Computed values

HSE06 on r2SCAN geometries predicts that an O atom (bonded to 1 Ga and 2 Zn; 2.64 Å from the defect) at an O vacancy holding one H (charge -1; as H on metal; the missing O was bonded to 1 In and 2 Ga; nearest metals Ga at 1.6 Å, In at 2.1 Å, Ga at 2.5 Å, Zn at 3.4 Å and In at 3.5 Å) in low-density amorphous InGaZnO₄ (5.53 g/cm³) (remark: such values missed their lab check; a learned potential made the glass; metals trap two of the electrons, and in HSE06 such forms are almost never as stable as charge +1; includes a lasting rearrangement of the glass) has a quadrupole coupling C_Q of ¹⁷O of 5.67 MHz.